Computed values

Compound; Symmetry; System; Functional; Result
ZnSiN2; I-42d; +1.2% biaxial strain in the (001) plane; r2SCAN; cell volume per atom 10.4 Å3/atom
B-type Sc2O3; C2/m; +1.5% uniaxial strain along [001], other dimensions held; r2SCAN; "energy difference ΔE with respect to the unstrained lattice 2.867 meV per atom; stress along the uniaxial loading direction (positive for tension) 5.399 GPa"